Computed values

PBE+D3(BJ) run on ordered MoS0.25Se1.75 (P3m1), (0001) plane strained biaxially by +1.6% finished: theoretical band gap = 0.42 eV